Computed values

SiOCH, modeled as methylated amorphous SiO2 with 2.8 Si-CH3 and 1.4 OH per nm², reaction O-H* + Ru(chd)(CO)3 → O-Ru(CO)3(chd·H)* (Ru(chd)(CO)3 = tricarbonyl(1,3-cyclohexadiene)ruthenium), 1.45 nm² cell, gas at 10 Pa / transition-state theory on HSE06-D3(BJ)//r2SCAN+rVV10 (remark: r2SCAN+rVV10 missed its lab check on sticking probabilities; one patch of a glass that a learned potential made; the slab may have a lower form) / E_a(from adsorbed state, 250 °C) in the Arrhenius rate law: 1.28 eV / log10 of the forward rate constant from the adsorbed state (s⁻¹) at 250 °C: -0.6 / log10 of the back-reaction rate constant in s⁻¹ at 250 °C: 4.3 / log10(r_fwd / s⁻¹) per site at 250 °C, reverse reaction neglected: -8.7
a-Al2O3 with an OH site density of 7.2 sites/nm², reaction [C2H5S]* + Mo(CO)6 → [C2H5S]Mo(CO)5* + CO at a full inhibitor layer of ethanethiol (bound by EtSH + OH* → C2H5S* + H2O; 4.5 per nm²), 1.11 nm² cell, gas at 10 Pa / transition-state theory on HSE06-D3(BJ)//r2SCAN+rVV10 (remark: not checked against measurements; one patch of a glass that a learned potential made; the slab has a lower form; with estimated vibrations) / E_a(from adsorbed state, 250 °C) in the Arrhenius rate law: 1.22 eV / log10 of the forward rate constant from the adsorbed state (s⁻¹) at 250 °C: 1.1 / log10 of the back-reaction rate constant in s⁻¹ at 250 °C: 7.6 / log10 of the reaction probability at 250 °C: -11.2
clean (001) surface of C54-type TiSi2, reaction HfI4 → HfI3* + I*, 1.57 nm² cell, gas at 10 Pa / transition-state theory on rev-vdW-DF2//r2SCAN+rVV10 (remark: this method missed its lab check on sticking probabilities; other bonds change too; the saddle may be that of another motion; the slab has a lower form) / E_a(from adsorbed state, 250 °C) in the Arrhenius rate law: 0.47 eV / log10 of the forward rate constant from the adsorbed state (s⁻¹) at 250 °C: 8.3 / log10 of the back-reaction rate constant in s⁻¹ at 250 °C: 10.2 / log10(r_fwd / s⁻¹) per site at 250 °C, reverse reaction neglected: 3.9
a-HfO2 with 6.7 F/nm², reaction F* + SiMe3(NMe2) → NMe2* + SiMe3F (SiMe3(NMe2) = (dimethylamino)trimethylsilane), 1.19 nm² cell, gas at 10 Pa / transition-state theory on r2SCAN+rVV10 (remark: this method missed its lab check on sticking probabilities; one patch of a glass that a learned potential made; the slab has a lower form) / E_a(from adsorbed state, 250 °C) in the Arrhenius rate law: 1.58 eV / log10(A / s⁻¹) for the reaction from the adsorbed state at 250 °C: 12.9 / log10 of the forward rate constant from the adsorbed state (s⁻¹) at 250 °C: -2.3 / log10 of the back-reaction rate constant in s⁻¹ at 250 °C: 6.1 / log10 of the reaction probability at 250 °C: -8.1
bare W(110) slab, reaction C6H18NSi2* + H2O → SiMe3(NHSiMe3) + OH* at a full inhibitor layer of hexamethyldisilazane (bound by SiMe3(NHSiMe3) → Si2C6H18N* + ½ H2; 2.0 per nm²), 1.48 nm² cell, gas at 10 Pa / transition-state theory on r2SCAN+rVV10 (remark: this method missed its lab check on layers' densities and losses; a higher saddle may lie on the way; includes a rearrangement of the surface; some of the layer's molecules broke further as it was packed) / E_a(from adsorbed state, 250 °C) in the Arrhenius rate law: 0.96 eV / log10(A / s⁻¹) for the reaction from the adsorbed state at 250 °C: 15.4 / log10 of the forward rate constant from the adsorbed state (s⁻¹) at 250 °C: 6.1
bare Cu(111) slab, reaction Si2Cl6 → Si(SiCl3)Cl2* + Cl*, 0.88 nm² cell, gas at 10 Pa / transition-state theory on r2SCAN+rVV10 (remark: this method missed its lab check on sticking probabilities; a lower, reacted state exists; with estimated vibrations) / E_a(from adsorbed state, 250 °C) in the Arrhenius rate law: 0.66 eV / log10(A / s⁻¹) for the reaction from the adsorbed state at 250 °C: 12.8 / log10 of the forward rate constant from the adsorbed state (s⁻¹) at 250 °C: 6.5 / log10 of the back-reaction rate constant in s⁻¹ at 250 °C: -7.3 / log10 of the reaction probability at 250 °C: -5.0
amorphous Si3N4 surface with 4.3 NH2 nm⁻² and 4.3 NH nm⁻², reaction [C5H8O2]H* + RuO4 → [C5H8O2]ORuO2(OH)* at a full inhibitor layer of pivalic acid (bound by tBuCOOH + NH2* → C5H9O2* + NH3; 3.4 per nm²), less one molecule per cell,, 1.16 nm² cell, gas at 10 Pa / transition-state theory on HSE06-D3(BJ)//r2SCAN+rVV10 (remark: not checked against measurements; an unconfirmed saddle; its edge-sharing tetrahedra may be unusually reactive; one patch of a glass that a learned potential made; the slab has a lower form; with estimated vibrations) / E_a(from adsorbed state, 250 °C) in the Arrhenius rate law: 1.05 eV / log10 of the forward rate constant from the adsorbed state (s⁻¹) at 250 °C: 1.7 / log10 of the back-reaction rate constant in s⁻¹ at 250 °C: -11.7 / log10 of the reaction probability at 250 °C: -8.3
Si(100)-(2×1):H with one H per dimer atom, reaction SiH3Me → SiH2Me* + H* (opening one of the surface's Si-Si bonds; SiH3Me = methylsilane), 1.18 nm² cell, gas at 10 Pa / transition-state theory on rev-vdW-DF2//r2SCAN+rVV10 (remark: this method missed its lab check on sticking probabilities) / E_a(from adsorbed state, 250 °C) in the Arrhenius rate law: 2.12 eV / log10 of the forward rate constant from the adsorbed state (s⁻¹) at 250 °C: -7.4 / log10 of the back-reaction rate constant in s⁻¹ at 250 °C: -6.9 / log10 of the reaction probability at 250 °C: -21.1
Cu2O(100) with 5.6 bridging OH per nm² (a model of copper's native oxide), carrying the product of O-H* + Ru(PhEt)(Et-chd) → O-Ru(PhEt)(Et-chd·H)*, reaction Ru(PhEt)(Et-chd·H)* + H2 → Ru(Et-chd·H)(H2)* + PhEt, 1.43 nm² cell, gas at 10 Pa / transition-state theory on optB88-vdW//r2SCAN+rVV10 (remark: not checked against measurements; a lower path may exist; from a constrained structure, not a true saddle; with estimated vibrations) / E_a(from adsorbed state, 250 °C) in the Arrhenius rate law: 0.86 eV / log10 of the forward rate constant from the adsorbed state (s⁻¹) at 250 °C: 3.1 / log10 of the reaction probability at 250 °C: -8.9
bare Mo(110) slab, reaction Hf(OiPr)4 → C12H27HfO4* + H* (by C-H scission; Hf(OiPr)4 = tetraisopropoxohafnium), 1.54 nm² cell, gas at 10 Pa / transition-state theory on optB88-vdW//r2SCAN+rVV10 (remark: r2SCAN+rVV10 missed its lab check on sticking probabilities; with estimated vibrations) / E_a(from adsorbed state, 250 °C) in the Arrhenius rate law: 0.53 eV / log10 of the forward rate constant from the adsorbed state (s⁻¹) at 250 °C: 7.5 / log10 of the back-reaction rate constant in s⁻¹ at 250 °C: 1.3 / log10 of the reaction probability at 250 °C: 0.0
clean TiN(100) surface, reaction Mo(PhEt)2 → C16H19Mo* + H* (by C-H scission, on the surface's metal atoms; Mo(PhEt)2 = bis(ethylbenzene)molybdenum) at a full inhibitor layer of pyridine (bound by pyridine → C5H4N* + ½ H2; 4.5 per nm²), less one molecule per cell,, 1.78 nm² cell, gas at 10 Pa / transition-state theory on optB88-vdW//r2SCAN+rVV10 (remark: not checked against measurements; an unconfirmed saddle; with estimated vibrations) / E_a(from adsorbed state, 250 °C) in the Arrhenius rate law: 2.01 eV / log10 of the forward rate constant from the adsorbed state (s⁻¹) at 250 °C: -6.5
AlN(0001), with NH2 on three in four of the top Al atoms and NH3 on the rest, reaction N-H* + MoO2Cl2 → N-MoO2Cl* + HCl, 1.00 nm² cell, gas at 10 Pa / transition-state theory on r2SCAN+rVV10 (remark: this method missed its lab check on sticking probabilities; a higher saddle may lie on the way; a lower path may exist; includes a surface proton's move; other bonds change too; the polar slab has an unscreened field; the saddle may be that of another motion) / E_a(from adsorbed state, 250 °C) in the Arrhenius rate law: 0.73 eV / log10(A / s⁻¹) for the reaction from the adsorbed state at 250 °C: 13.4 / log10 of the forward rate constant from the adsorbed state (s⁻¹) at 250 °C: 6.3